In₂Ga₂N₃As in Pm; HSE12s; DOS near E_F (about ±0.4 eV): 0.074 states/eV per atom
Ca6AgAuAl4 in I4/mmm, on the lattice of Ca6AgAuIn4; PET-OMat-S (machine-learned potential) (remark: doubtful: it relaxed to a cell whose proportions differ from the given one's by over 8%; without LO-TO splitting); top zone-centre optical mode: 198 cm⁻¹
Co₂PtNiAlSi in I2₁2₁2₁; PET-OMAD-S (machine-learned potential); softest optical mode frequency at q = 0 (negative if unstable): 83.88 cm⁻¹
RhF₃ in R3̄c; HISS+SOC; calculated bandgap energy: 4.42 eV